Calculated properties

At the HSE06 level, C_Al in AlN (charge 0, spin 1/2, about Cs symmetry, nucleus: Al with 4 N at 1.87 to 1.94 Å, 2.76 Å from the atom with the most spin, mean of 2 alike) (remark: the isotropic part lacks core polarization) shows a ²⁷Al Fermi contact coupling A_iso of 16.4 MHz and a b(²⁷Al) = (A∥ − A_iso)/2 of 1.56 MHz.

At the HSE06 level, Sb on Al's site in α-Al2O3 in R-3c (charge +1, spin 1/2, about C3 symmetry, nucleus: Al with 6 O at 1.83 to 2.03 Å, 2.86 Å from the atom with the most spin) (remark: this charge is never the stable one; the isotropic part lacks core polarization) shows a ²⁷Al Fermi contact coupling A_iso of -2.51 MHz and a b(²⁷Al) = (A∥ − A_iso)/2 of 0.34 MHz.

At the PBEsol on HSE06 geometries level, a nearest-neighbor Al_Si–As_Si pair in α-quartz SiO2 in #154 (charge -1, spin 1/2, about C1 symmetry, nucleus: Al with 4 O at 1.72 to 1.75 Å, part of the defect, 3.15 Å from the atom with the most spin) (remark: this charge is never the stable one; the isotropic part lacks core polarization) shows a ²⁷Al Fermi contact coupling A_iso of -1.19 MHz and a b(²⁷Al) = (A∥ − A_iso)/2 of -0.32 MHz.

At the HSE06 level, a nearest-neighbor Al_Si–O_i pair in beta-Si3N4 (charge 0, spin 1/2, about C1 symmetry, nucleus: Al with 4 N at 1.80 to 1.99 Å and 1 O at 1.99 Å, part of the defect, 1.99 Å from the atom with the most spin) (remark: the isotropic part lacks core polarization) shows a ²⁷Al Fermi contact coupling A_iso of -20.0 MHz and a b(²⁷Al) = (A∥ − A_iso)/2 of 0.59 MHz.